{"formula": "Ti3CN2", "sg": "Immm, No. 71", "case": "biaxial ε_∥ = -1.2%, (010) plane", "xc": "WC", "electronic density of states near the Fermi level (within about 0.2 eV) [states/eV per atom]": 0.354}
{"formula": "RuCo", "sg": "P3m1", "xc": "PBE", "electronic density of states near the Fermi level (within about 0.2 eV) [states/eV per atom]": 1.021, "degree of spin polarisation around E_F [%]": -11.89, "highest spin moment of any atom [μB]": 1.429}
{"formula": "LuRuB", "sg": "P-62m", "case": "+2% biaxial strain in the (0001) plane", "xc": "PBEsol", "remark": "doubtful", "electronic density of states near the Fermi level (within about 0.2 eV) [states/eV per atom]": 0.788, "energy relative to the unstrained structure [meV atom⁻¹]": 9.510}
{"formula": "Zr3Mo3Si2", "sg": "R32, No. 155", "xc": "PBEsol+SOC", "electronic density of states near the Fermi level (within about 0.2 eV) [states/eV per atom]": 1.069}
{"formula": "PtCd2Zn", "sg": "P4/mmm, No. 123", "case": "-1% [001] uniaxial strain", "xc": "optB88-vdW", "electronic density of states near the Fermi level (within about 0.2 eV) [states/eV per atom]": 0.371, "Fermi-surface average of v_F [10⁵ m/s]": 9.329, "uniaxial tensile stress (negative in compression) [GPa]": -1.394}
{"formula": "Cu2NiSn", "sg": "Pm, No. 6", "case": "uniaxially strained by +1% along [100], zero transverse strain", "xc": "PBEsol", "electronic density of states near the Fermi level (within about 0.2 eV) [states/eV per atom]": 0.449, "energy relative to the unstrained structure [meV atom⁻¹]": 0.665, "uniaxial tensile stress (negative in compression) [GPa]": 1.852}
{"formula": "InWO3", "sg": "Pm-3m, No. 221", "case": "+1.5% [001] uniaxial strain", "xc": "PBE", "remark": "doubtful", "electronic density of states near the Fermi level (within about 0.2 eV) [states/eV per atom]": 0.241}
{"formula": "TiSe2", "case": "sheet", "xc": "PBEsol", "electronic density of states near the Fermi level (within about 0.2 eV) [states/eV per atom]": 0.281}